{"compound": "hafnium mononitride", "space_group": "Fm3̄m", "system": "vacancy-assisted In migration, on the Hf sublattice, in a pair with one Hf vacancy", "method": "PBEsol on r²SCAN geometries", "remark": "the same calculation in r2SCAN missed its lab check", "Ea for diffusion at constant cv [eV]": 4.55}
{"compound": "Ru₂Al₃", "space_group": "I4/mmm", "system": "vacancy-assisted Re migration, on the Al sublattice, in a pair with one Al vacancy", "method": "PBEsol on r²SCAN geometries", "remark": "the same calculation in r2SCAN missed its lab check", "Ea for diffusion at constant cv [eV]": 0.78}
{"compound": "trimolybdenum silicide", "space_group": "Pm3̄n", "system": "vacancy-assisted Zr migration, on the Mo sublattice, in a pair with one Mo vacancy", "method": "optB86b-vdW on r²SCAN geometries", "remark": "the same calculation in r2SCAN missed its lab check", "Ea for diffusion at constant cv [eV]": 2.88}
{"compound": "ruthenium monosilicide", "space_group": "Pm3̄m", "system": "vacancy-assisted Fe migration, on the Ru sublattice, in a pair with one Ru vacancy", "method": "r2SCAN meta-GGA", "remark": "this method missed its lab check; an upper bound", "Ea for diffusion at constant cv [eV]": 3.88}
{"compound": "tantalum disilicide", "space_group": "P6₂22", "system": "vacancy-assisted vanadium migration, on the Ta sublattice, in a pair with one Ta vacancy", "method": "optB86b-vdW on r²SCAN geometries", "remark": "the same calculation in r2SCAN missed its lab check; an upper bound", "Ea for diffusion at constant cv [eV]": 5.33}
{"compound": "Ta₂AlC", "space_group": "P6₃/mmc", "system": "vacancy-assisted Pt migration, on the Al sublattice, in a pair with one Al vacancy", "method": "PBEsol on r²SCAN geometries", "remark": "the same calculation in r2SCAN missed its lab check", "Ea for diffusion at constant cv [eV]": 0.76}
{"compound": "vanadium mononitride", "space_group": "P6̄m2", "system": "vacancy-assisted Ni migration, substituting for V, as a complex with a vacant V site", "method": "RPBE on r²SCAN geometries", "remark": "the same calculation in r2SCAN missed its lab check", "Ea for diffusion at constant cv [eV]": 1.76}
{"compound": "RhSi", "space_group": "Pnma", "system": "Au migration by the vacancy mechanism, on Si's site, paired with a vacancy of Si, axes b < a < c", "method": "RPBE on r²SCAN geometries", "remark": "the same calculation in r2SCAN missed its lab check", "Ea for diffusion at constant cv [eV]": 0.25}